At the PBEsol+D3 level, rhombohedral In7Sb7S7P2Te12 (space group R3) (distant dopant pair) (remark: doubtful: it includes the strain energy of another functional's geometry) shows an interaction energy of the pair (negative for attraction) of 0.397 eV.

According to DFT-PBEsol, Li5CuNb2S8 (space group P-4m2) (far pair) has an interaction energy of the pair (negative for attraction) of 0.129 eV.

At the MACE-MPA-0+D3(BJ) (machine-learned potential) level, monoclinic In2Ga2Al2Sb5As (space group Cm) (closely spaced dopants) shows an interaction energy of the pair (negative for attraction) of -0.220 eV.

According to DFT (LDA), triclinic In8O11N (space group P1) (closely spaced dopants) (remark: doubtful: the cells may differ in a second way, such as a distortion that only some of them made, so their differences needn't come from the stated change) has an interaction energy of the pair (negative for attraction) of -0.146 eV.

According to DFT-PBEsol, rhombohedral Ga7Al7Sb2As12 (space group R3) (distant dopant pair) has an interaction energy of the pair (negative for attraction) of 0.072 eV.

According to DFT-r2SCAN, triclinic Zn16Ga2Se3S6Te9 (space group P1) (closely spaced dopants) (remark: doubtful: it includes the strain energy of another functional's geometry) has an interaction energy of the pair (negative for attraction) of -0.759 eV.

At the r2SCAN+SOC level, monoclinic silver copper lead nitride AgCu7PbN3 (space group Cm) (middle dopant pair) (remark: doubtful: it includes the strain energy of another functional's geometry) shows an interaction energy of the pair (negative for attraction) of -1.026 eV.

According to DFT (LDA), Sr3In6PbAs5 (space group P-62m) (middle pair) (remark: doubtful: it includes the strain energy of another functional's geometry) has an interaction energy of the pair (negative for attraction) of -0.204 eV.

At the PET-OMAD-S (machine-learned potential) level, rhombohedral Mg2Cd4Zn4TeS9 (space group R3m) (middle dopant pair) (remark: doubtful: the cells may differ in a second way, such as a distortion that only some of them made, so their differences needn't come from the stated change) shows an interaction energy of the pair (negative for attraction) of -0.969 eV.

At the PET-OMat-S (machine-learned potential) level, trigonal Si6CN7 (space group P3) (distant dopant pair) shows an interaction energy of the pair (negative for attraction) of -0.536 eV.

According to r2SCAN+D4, monoclinic In2Ga6Te2SbSe5 (space group Cm) (distant dopant pair) (remark: doubtful: it includes the strain energy of another functional's geometry) has an interaction energy of the pair (negative for attraction) of 0.496 eV.

According to revPBE, triclinic Y2Sc2Si2O9F (space group P1) (closely spaced dopants) (remark: doubtful: it includes the strain energy of another functional's geometry) has an interaction energy of the pair (negative for attraction) of -1.613 eV.

At the DFT-PBE level, Ga5AlSiAs5 (space group R3) (middle pair) shows an interaction energy of the pair (negative for attraction) of -0.082 eV.

According to PET-OMAD-S (machine-learned potential), triclinic Mg4Ge4SN7 (space group P1) (middle dopant pair) has an interaction energy of the pair (negative for attraction) of 0.690 eV.